RuAl2B2 (ruthenium aluminum boride) (P4/mbm) by PBEsol+SOC -> density of electronic states g(E) within roughly 0.2 eV on either side of the Fermi level 0.237 states/eV per atom
Ge6Se5Te (C2/m) by PET-MAD-S 1.6 (machine-learned potential) -> arithmetic mean of the Voigt and Reuss shear moduli 31.26 GPa, polycrystalline Young's modulus (Hill) 74.61 GPa, Hill-averaged Poisson ratio 0.193, longitudinal acoustic velocity (polycrystalline average) 3.837 km s⁻¹, polycrystalline shear wave velocity 2.366 km s⁻¹, Debye temperature from elastic constants 270.4 K
Ti2FeAuCo2Al2 (P-4m2), +1.5% (001) biaxial strain, out-of-plane dimension fixed by r2SCAN -> density of electronic states g(E) within roughly 0.4 eV on either side of the Fermi level 0.444 states/eV per atom, spin polarization P close to the Fermi level 6.94 %, largest atomic spin magnetic moment 1.516 μ_B
Ag3Pd3InSb (Imm2), +1.2% biaxial strain in the (010) plane by HSE06 -> density of electronic states g(E) within roughly 0.2 eV on either side of the Fermi level 0.290 states/eV per atom, strain energy per atom 2.398 meV atom⁻¹, average in-plane stress (tensile positive) 1.823 GPa
intermetallic WAl5 (R32) by HSE06 -> mean atomic volume 15.2 Å³/atom
D019 Co3Pt (P63/mmc), magnetic moments in a 120° arrangement by PBEsol -> computed band gap 0.00 eV
C12H16Cl2CuN4O8 (P-1) by SCAN+rVV10 -> E_form -0.19 eV/atom
Bi4SeS2 (R-3m) by optB86b-vdW -> density of electronic states g(E) within roughly 0.2 eV on either side of the Fermi level 0.168 states/eV per atom